Calculated properties

crystal; space group; case; theory; result; experiment
tetragonal BSi2P; I-42d; pressure: 2 GPa; HSE06; average volume per atom 15 Å3/atom; -
tetragonal strontium metaplumbate; I4/mcm; -; HSE06; "ρ 7.805 g/cm^3; mean nearest-neighbour distance 2.235 Å; cell parameter a 5.838 Å; unit cell dimension c 8.561 Å; mean interatomic distance between strontium and its 8 nearest neighbouring atoms 2.762 Å"; SrPbO3 (orthorhombic distorted perovskite, Pnma): density 7.79 g/cm³
tetragonal NaLi3Te2; P-4m2; -; HSE06; calculated bandgap 3.3 eV; -
cubic YCu4Ag; F-43m; -; optB86b-vdW; mean density of states in a window of roughly ±0.2 eV centred on EF 0.587 states/eV per atom; -
orthorhombic InGaP2; Pmc21; -; r2SCAN; "lowest optical-branch frequency at the BZ center (negative for an imaginary mode) 56.96 cm⁻¹; orientation-averaged phonon thermal conductivity at 300 K 51.85 W m⁻¹ K⁻¹; average κL at 300 K (isotopically pure) 53.38 W m⁻¹ K⁻¹"; -
In2Ga2S3Se; Cm; -; rVV10; bulk elastic modulus 31 GPa; -
monoclinic SrCaSc2P2O2; Pm; -; LAK; average volume per atom 23 Å3/atom; -
cubic LiZrRhSn; F-43m; -2.25% (001) biaxial strain, out-of-plane dimension fixed; revTPSS; calculated minimum direct band gap 1.796 eV; -